Simulation summary

Crystal  Case  Method  Remark  Result
Si(001)-(2×1) surface terminated with hydrogen except at the reaction site  band of the twist of SiH2 bonded to C and Cl (one mode per cell) at the reacting site after the step SiH2Cl2(g) → SiH2Cl* + Cl* (at the two atoms of one dimer (bare Si and bare C)), in-plane cell area of 2.4 nm²  PBEsol  not checked against measurements; the product may have lower forms; rough, from few k-points  infrared intensity per cell, sum of the two in-plane polarizations 91 km/mol
amorphous SiO2 slab bearing 4.1 OH per square nanometer of surface  band of the antisymmetric Hf-Cl stretch of Cl bonded to Hf (one mode per cell) at the reacting site before the step O-H* + O-HfCl3* → (O)2HfCl2* + HCl (earlier: HfCl4 binds at O-H and loses Cl as HCl), in-plane cell area of 1.5 nm²  PBEsol  not checked against measurements; one small patch, and a learned potential made the glass; less sure, as it couples to atoms that were held  surface-normal component of the infrared intensity per cell 2.6 km/mol